First-principles data

Formula, Symmetry, System, Functional, Remark, Result
NiPdZn₁₀, #44, +1.5% uniaxial strain along [010], r²SCAN, -, volume 13.6 Å³/atom
NiGe₄, #152, +2% biaxial strain in the (0001) plane, r²SCAN, -, "density of states within about 0.4 eV of the Fermi level 0.364 states/eV per atom; energy relative to the unstrained cell 7.115 meV/atom; mean in-plane stress, positive in tension 3.462 GPa"
K₂TlPO₄, #44, -1.5% biaxial strain in the (001) plane, r²SCAN, -, "energy relative to the unstrained cell 2.506 meV/atom; mean in-plane stress, positive in tension -1.321 GPa"
Ti₂CrCoPt₂Al₂, #47, "+1.5% uniaxial strain along [100], other dimensions held", GGA-PBEsol, -, mean distance to the nearest neighbour 2.595 Å; shortest distance from Al to its first shell of neighbours 2.590 Å; longest distance from Al to its first shell of neighbours 3.100 Å
CaWAs₃, #12, -, r²SCAN, -, density of states within about 0.2 eV of the Fermi level 0.383 states/eV per atom
ZrCo₅, #216, -, HSE06, -, calculated band gap 0.00 eV
Ti₂Au₄Cd₃, #164, -, HSEsol, -, volume 17.5 Å³/atom
LiMnAu₄Zn₂, #123, -, r²SCAN, not the ground state, density 13.03 g/cm³; mean distance to the nearest neighbour 2.720 Å; lattice constant a 4.495 Å; lattice constant c 6.185 Å; mean distance from the Li site to its 8 nearest neighbours 2.712 Å
AlGa, #166, -1.5% biaxial strain in the (0001) plane, GGA-PBEsol, "doubtful: the k-mesh, or the interpolation on it, may be too coarse", "energy relative to the unstrained cell 3.103 meV/atom; mean in-plane stress, positive in tension -1.063 GPa"
Ga2TeS, P4/mmm, at 1 GPa, LDA, -, density of states within about 0.2 eV of the Fermi level 0.349 states/eV per atom; mean Fermi velocity 8.921 10⁵ m/s
FeNiPt6, I4/mmm, -, SevenNet-0 (machine-learned potential), without LO-TO splitting, highest zone-center phonon frequency 233 cm-1
Hf4Ga2GeC, P-3m1, -, HSE06, doubtful: it includes the strain energy of another functional's geometry, formation energy -0.57 eV/atom
Sr₂Pd₄As₃Sb, #115, -, SOGGA, -, calculated band gap 0.00 eV
rock salt terbium monotelluride, -, +2% biaxial strain in the (110) plane, GGA-PBEsol, "doubtful: the cells may be in different spin or electronic states, so their differences needn't come from the stated change", net magnetic moment 2.79 μB/atom
CH4As2Te, P21/c, -, r²SCAN-L, -, calculated smallest direct gap 1.298 eV
Zr12Al5InN6, P-62m, -, r²SCAN, -, lattice constant a 5.627 Å; lattice constant c 14.51 Å; density 5.961 g/cm³; mean distance to the nearest neighbour 2.447 Å